DFT results

KMnS2 (I-42d), (110) surface; r2SCAN meta-GGA; IP: 4.50 eV